When Tm2O2Se (space group No. 164) is calculated with HSE06 (remark: 4f levels left out), the computed least direct gap is 3.17 eV.